With PET-OMat-S (machine-learned potential), we obtain for Ni4CoFeTa2 (#65) a B0 of 193 GPa.
Calculations on NbTiHfC3 (#107) with SevenNet-l3i5 (machine-learned potential) yield a B0 of 261 GPa.